Simulation summary

am-InGaZnO4 with a surface OH concentration of 6.9 per nm², surface O atom (bonded to 2 Ga and In, and to In of the adsorbate; 2.7 Å below the adsorbate-free surface's top heavy atom) beside the adsorbed product of the step O-InCl2* + H2O → O-InCl(OH)* + HCl (earlier: InCl3 monomer binds at O-H and loses Cl as HCl), adsorbed at an areal density of 0.86/nm² by r2SCAN on r2SCAN+rVV10 geometries (remark: one small patch, and a learned potential made the glass; the surface is metastable, as it has a lower form; the product may have lower forms) → Bader charge on O in the ground state -1.29 e, final-state Bader charge of O, including the core-hole charge -0.81 e
MgO (Fm-3m), Rh on Mg's site, charge -1, spin 1, about Oh symmetry, nucleus: O with 5 Mg at 1.97 to 2.09 Å and 1 Rh at 2.28 Å, 2.28 Å from the atom with the most spin, mean of 6 alike by r2SCAN on HSE06 geometries → ¹⁷O NQCC -0.93 MHz, net spin within the atom's Voronoi cell 0.061 electrons
α-cristobalite SiO2(101) surface with 4.9 single silanol groups per nm², V atom (in C6H16O4V; bonded to 4 O, and to O of the surface) of the adsorbed product of the step O-VO(OiPr)2* + H2O → O-V(OH)2(OiPr)2* (earlier: VO(OiPr)3 binds at O-H and loses OiPr as iPrOH), adsorbed at an areal density of 0.61/nm² by r2SCAN on r2SCAN+rVV10 geometries (remark: the product may have lower forms) → Bader charge on V in the ground state 2.29 e
subsurface interstitial F under the Si-terminated ZrSi2(021) surface, axes c < a < b, the most weakly bound atom of an adsorbed layer of 4.9 F atoms/nm² (3 per cell), with the others left on the surface, most stable site up to 2.58 Å deep by r2SCAN+rVV10 on rescaled rev-vdW-DF2 geometries (remark: the same calculation in rev-vdW-DF2 missed its lab check on pure metals; metastable, as a structure with another adatom moved lies lower) → energy relative to adsorbed F 2.71 eV
alpha-aluminium trifluoride, C incorporated on the Al sublattice (C_Al), atoms exchanged with reservoirs of the pure elements by HSE06 (remark: not checked against measurements) → ΔE_f(q = -4) with the Fermi energy at the VBM 48.03 eV
AlN (aluminium nitride), Mg–B defect pair (Mg_Al–B_Al), charge +1, spin 1, about Cs symmetry, nucleus: Al with 4 N at 1.87 to 1.91 Å, 6.03 Å from the atom with the most spin by PBEsol on HSE06 geometries (remark: the isotropic part lacks core polarization) → ²⁷Al isotropic hyperfine coupling constant -7.78 MHz, axial part b of the aluminum-27 hyperfine interaction (A∥ = A_iso + 2b) 0.52 MHz
Ti3AlC–monoclinic HfO2–Ti3AlC junction with all three layers (001)-oriented, Ti atom (bonded to 1 H at 1.81 Å, 1 C at 2.16 Å and 3 Al at 2.67 to 2.83 Å; bonded to the added H; in the electrode's outer plane) at H on O's site (1.6 Å into the monoclinic HfO2(001) from the electrode's outer plane) in a stack by r2SCAN ΔSCF (remark: atoms' shifts narrowly missed their lab check; one small model of the interface; the stack's own moments are left out) → Ti 2p3/2 BE (vs. E_F, calibrated to one measured line) 454.41 eV, Ti 2p core-electron binding energy (CEBE) minus its mean inside the electrode without the defect 0.24 eV
DB_Si (back-bonded to 1 Ge + 1 O + 1 Si) in the near-interface region of SiO2/Si0.5Ge0.5(001) with Si0.5Ge0.5 strained in plane to Si, 0.7 Å into the Si0.5Ge0.5 from interface 2, total charge 0, reaction: Si-H + H2O → Si-OH + H2 by r2SCAN + transition-state theory with a kT/h prefactor (remark: one path at one site in one model; an end point may not be fully relaxed; not checked against measurements) → lg(k_f/s⁻¹), ZPE-corrected, at 125 °C -4.5, lg(k_f/s⁻¹), ZPE-corrected, at 400 °C 2.9, log10 of the backward rate constant in s⁻¹, including ZPE correction, at 125 °C -5.1, log10 of the backward rate constant in s⁻¹, including ZPE correction, at 400 °C 2.5
a-InGaO (In:Ga = 1:5), Ga atom (bonded to 4 O at 1.78 to 1.95 Å), defect-free quenched configuration #6 by LAK on r2SCAN geometries (remark: such values missed their lab check; a learned potential made the glass) → C_Q (e²qQ/h) of ⁷¹Ga 21.4 MHz
intermediate along the aqueous pathway breaking the Si-O bond of Si(CH3)(OH)2-OSiH3 (cluster model for an organosilicate low-k dielectric) by OH⁻, 1 further explicit water, etchant at 1 mol/L, associative path; at this point: adduct by ωB97M-V/SMD//B3LYP-D4 → Si-O Wiberg bond order (bond to the leaving group) 0.50, partial charge on the central Si from IAO population analysis 1.77 e, intrinsic atomic orbital (IAO) charge of the departing oxygen -1.05 e
hydroxylated monoclinic-phase HfO2 (-111) bearing 2.3/nm² terminal OH and 2.3/nm² bridging OH, ordered monolayer of the silanetriol C18H40O3Si (O-H* + R-Si(OH)3 → O-Si(OH)2R* + H2O, R = octadecyl), molecules packed at 2.29 per nm², 1 to a cell by BEEF-vdW on rev-vdW-DF2 geometries (remark: not checked against measurements; the silanes aren't cross-linked; protons moved, so the layer isn't quite the equation's product; includes a rearrangement of the surface) → grafting energy per molecule from the vapour onto the ungrafted surface (favourable when negative) -2.39 eV
amorphous 1:2:1 indium-gallium-zinc oxide, Ga atom (bonded to 4 O; 3.61 Å from the defect) at an O vacancy (charge +2; the missing O was bonded to 1 In, 1 Ga and 1 Zn; nearest metals Zn at 2.4 Å, Ga at 2.8 Å, In at 2.9 Å, Ga at 3.1 Å and Ga at 3.2 Å) by r2SCAN (remark: not checked against measurements; a learned potential made the glass; without the cell's charged background, about 0.2 eV higher per unit of positive charge; with the core hole its sign may differ) → initial-state chemical shift of the Ga 1s binding energy from its mean in the defect-free film 0.02 eV, initial-state Ga 1s core-level binding energy shift relative to the same atom in the defect-free structure 0.09 eV
gaseous Rh(SiHCl2)Cl2 by ωB97M-V//ωB97X-D3(BJ) (remark: a ground state's spin is unsure) → triplet energy relative to the singlet state 0.5 kJ mol⁻¹
bare Cu(110), reaction WCl5 → WCl4* + Cl* (dissociative adsorption), 1.08 nm² cell by r2SCAN+rVV10 (remark: not checked against measurements) → adsorption energy of the reactant before it reacts (negative values mean binding) -4.20 eV, E(product) − E(separated reactants) -4.05 eV, E(product, best site found) − E(separated reactants) -4.92 eV
the aqueous cleavage of the Al-As bond of Al(OH)2(H2O)-AsH2 (a cluster model of AlAs) by H3PO4, 3 further explicit waters, etchant at 1 mol/L, a path on which the metal first binds the new group by ωB97M-V/C-PCM//B3LYP-D4 (remark: this method missed its lab check; includes the metal's uptake of water; the metal may hold too few waters) → ΔG of INT3 vs. separated reactants (bond intact, new ligand other than H2O on the metal, 25 °C) -60.4 kJ mol⁻¹, G(product complex) − G(separated reactants) at 25 °C -104.6 kJ mol⁻¹
Si0.5Ge0.5(100)-(2×1), with one Cl on each dimer atom, etch step (*Si)SiCl3 + HCl(g) → *SiH + SiCl4(g) (HCl breaking the last Si-Si back bond; once the site has reacted with 2 HCl), at the Si that starts bonded to Cl at 2.04, Cl at 2.04, Cl at 2.04 and Si at 2.38 Å, whose 2.38 Å bond breaks, 1.22 nm² cell by transition-state theory on HSE06-D3(BJ)//r2SCAN+rVV10 (remark: r2SCAN+rVV10 missed its lab check on barriers; a higher saddle may lie on the way; a lower path may exist; includes the strain of a crowded layer; one random arrangement of the alloy) → log10 of the rate of passage through the TS in s⁻¹ per free site from the gas-phase reactant at 1 Torr and 25 °C -27.1, log10 of the rate of passage through the TS in s⁻¹ per free site from the gas-phase reactant at 1 Torr and 250 °C -14.2, log10 of the rate of passage through the TS in s⁻¹ per free site from the gas-phase reactant at 1 Torr and 600 °C -7.2, base-10 logarithm of the first-order rate constant in s⁻¹ for reaction of the adsorbed reactant at 25 °C -20.9, base-10 logarithm of the first-order rate constant in s⁻¹ for reaction of the adsorbed reactant at 250 °C -7.0
SiO2 on a 4H-SiC(1-100) substrate, C on Si's site (charge +1; spin moment 1 μB; 2.3 Å into the 4H-SiC from the interface; nearest its centre are C at 0.0 Å, C at 1.5 Å and C at 1.5 Å) in a stack by PBEsol on HSE06 geometries (remark: atoms' shifts narrowly missed their lab check; one small model of the interface) → defect-induced ΔE_B(C 1s) (initial state, one atom 3.2 Å from the defect center, lower of 2 distinct values there) 0.38 eV, defect-induced initial-state C 1s binding-energy shift for one atom 3.2 Å from the defect center (higher-valued of 2 site types at that distance) 0.47 eV, defect-induced initial-state Si 2p CLS of a single atom at 3.2 Å from the centre of the defect 0.90 eV
amorphous In-Ga oxide (In:Ga = 2:1), O atom (neighbours In at 2.19 Å (which has 6 O), In at 2.20 Å (5 O), In at 2.25 Å (6 O), In at 2.30 Å (6 O); 2.02 Å from the defect) at an O vacancy (charge +2; the missing O was bonded to 2 In and 2 Ga; nearest metals Ga at 2.3 Å, Ga at 2.3 Å, In at 2.4 Å, In at 2.4 Å and In at 3.6 Å) by r2SCAN with half a core hole (remark: such values missed their lab check; a learned potential made the glass) → O K-edge NEXAFS onset shift referenced to the same atom without the defect 0.15 eV, O K-edge XAS centroid shift vs. the same atom in the defect-free structure -0.76 eV
SiMe4 adsorbed on bare GaN(10-10), not dissociated, surface concentration 1.01E14 cm-2 by ωB97M-V//r2SCAN+rVV10 (remark: not checked against measurements) → adsorption energy, defined as E(adsorbate/surface) − E(surface) − E(free adsorbate) -0.83 eV
amorphous 3:2:1 indium-gallium-zinc oxide, Ga atom (bonded to 4 O; 2.92 Å from the defect) at an O vacancy holding one H (charge -1; as H on metal; the missing O was bonded to 1 In, 2 Ga and 1 Zn; nearest metals Ga at 1.8 Å, In at 1.9 Å, Ga at 2.3 Å, Zn at 2.3 Å and Ga at 3.5 Å) by HSE06 on r2SCAN geometries (remark: such values missed their lab check; a learned potential made the glass; metals trap two of the electrons, and in HSE06 such forms are almost never as stable as charge +1; the sign means little, as η is near 1) → C_Q (e²qQ/h) of ⁷¹Ga 6.4 MHz
HfZrO4 (hafnium zirconate) (Pc, no. 7), N–Mg defect pair (N_O–Mg_Hf), polar orthorhombic phase, Hf and Zr in alternate (001) planes, charge +2, spin 1/2, on the O site with 2 Hf and 1 Zr at a mean 2.11 Å, about C1 symmetry, nucleus: O with 1 N at 1.34 Å, 1 Mg at 2.09 Å, 1 Zr at 2.39 Å and 1 Hf at 2.89 Å, 1.34 Å from the atom with the most spin by r2SCAN on HSE06 geometries → ¹⁷O NQCC -12.2 MHz, net spin within the atom's Voronoi cell 0.197 electrons
transformation of Sn(OH)3(OSnF2(OH)) into SnF2(OH)2 and Sn(OH)4 by reaction with H2O under aqueous conditions, 1 mol dm⁻³ in pure water, undissociated forms, no explicit solvent by PBE0-D3(BJ)/SMD//B3LYP-D4 (remark: checked against only a few measurements) → Gibbs free energy change for the reaction at 25 °C -13.3 kJ mol⁻¹
bare InP(110), band of the umbrella of CH3 bonded to N (mixed with the antisymmetric deformation of CH3 bonded to Si; 2 modes per cell) at the reacting site after the step SiMe3(NMe2) → SiMe3* + NMe2*, 1.5 nm² cell by rev-vdW-DF2 (remark: the product may have lower forms) → harmonic vibrational frequency (intensity-weighted average) 1389 cm⁻¹
the reaction AlH3Br* + ZrBr3* → ZrHBr3* + AlH2Br* on Al-terminated D023-ZrAl3(110) by rev-vdW-DF2 (remark: this method puts whole depositions too far uphill) → reaction energy at infinite separation of the adsorbed species -0.79 eV
monoclinic gallium sesquioxide, Li–Zn defect pair (Li_i–Zn_Ga), most stable configuration of each charge state by r2SCAN (remark: not checked against measurements) → relaxation volume in charge state 0 8.9 Å^3, dE_f/dε for biaxial strain in the (001) plane, tension positive, q = 0 -197 meV/%, formation energy change per unit tensile strain under [100] uniaxial stress, defect charge 0 -114 meV/%
sapphire (aluminum(III) oxide), Zr–Si defect pair (Zr_Al–Si_Al), charge +1, spin 1/2, about C1 symmetry, nucleus: Al with 6 O at 1.84 to 1.98 Å, 3.66 Å from the atom with the most spin by PBEsol on HSE06 geometries (remark: this charge is never the stable one; the sign means little, as η is near 1) → ²⁷Al C_Q -2.47 MHz
monoclinic ZrO2 (P21/c), Nb on Zr's site next to interstitial H, charge -1, spin 1/2, about C1 symmetry, nucleus: H with 1 Nb at 1.77 Å and 1 Zr at 2.25 Å, part of the defect, 1.77 Å from the atom with the most spin by HSE06 → smallest-magnitude principal value of the ¹H hyperfine tensor -23.3 MHz, intermediate-magnitude principal value of the ¹H hyperfine tensor -49.3 MHz, largest-magnitude principal value of the ¹H hyperfine tensor -50.9 MHz
gaseous Si(SiMe3)F2, name: difluoro(trimethylsilyl)silicon by binary-encounter-Bethe (BEB) theory on G0W0 levels//ωB97X-D3(BJ) (remark: not checked against measurements) → energy of the electron-impact ionisation cross-section maximum 76 eV
one adsorbed Mg atom on an Rh(100) substrate by RPBE (remark: the same calculation in r2SCAN+rVV10 missed its lab check on barriers) → hopping diffusion barrier E_hop along the lowest-barrier direction 0.492 eV
S-segregated Ru(0001)/TaN(0001) coincidence interface, with TaN in the WC prototype and Ta-terminated, 1 solute per 1.01 nm², 16:13 surface unit cell match, twist angle 13.9°, TaN strain 2.2% and 2.2% by r2SCAN (remark: this method missed its lab check; an idealized interface, with no sites tried inside the TaN; the host has moments that may be an artifact; the conductor would break within itself first) → change in ideal work of separation per segregant atom, Rice-Wang thermodynamic model, segregant on the TaN fracture surface (negative if embrittling) -4.30 eV, change in Griffith work of interfacial separation due to the solute, per unit area, solute on the TaN free surface after cleavage -0.68 J m⁻²
a-InGaO (In:Ga = 1:2), O atom (bonded to 1 In and 2 Ga; 3.15 Å from the defect) at an O vacancy (charge +2; the missing O was bonded to 1 In and 2 Ga; nearest metals In at 2.1 Å, Ga at 2.2 Å, Ga at 2.4 Å, Ga at 3.0 Å and Ga at 3.7 Å) by r2SCAN (remark: such values missed their lab check; a learned potential made the glass; includes a lasting rearrangement of the glass) → ¹⁷O quadrupole coupling constant (C_Q) 4.89 MHz, quadrupole asymmetry parameter η 0.36
β-Si3N4(10-10) with 4.5 NH2 and 4.5 NH per nm², etch step (*N)2Si(OH)2 + H2O(g) → (*N)Si(OH)3 + *NH (H2O breaking the Si-N back bond; once the site has reacted with 1 H2O), 1.32 nm² cell by r2SCAN+rVV10 → calculated band gap of the thin slab before the reaction step, including surface states 4.30 eV, calculated electronic gap of the thin slab model at the TS geometry, counting surface states 4.38 eV, calculated thin-slab energy gap with the products still on the surface, taking surface states into account 4.31 eV